Calculated properties

Crystal & System & Theory & Remark & Energetically favored charge state with the Fermi level at the top of the valence band of amorphous InGa$_3$Zn$_2$O$_8$ [e] & Stable charge state at the CBM of amorphous InGa$_3$Zn$_2$O$_8$ [e] \\
\hline
oxygen interstitial near the heterointerface of an amorphous HfO$_2$ film on amorphous InGa$_3$Zn$_2$O$_8$ & at a depth of 4.1 Å in amorphous HfO$_2$ from interface 2, bonded to 2 Hf + 1 O for q = 0 and to 5 Hf for q = -2 & TASK & one site in one model; shallow levels aren't counted; its depth differs with its charge & 0.00 & -2 \\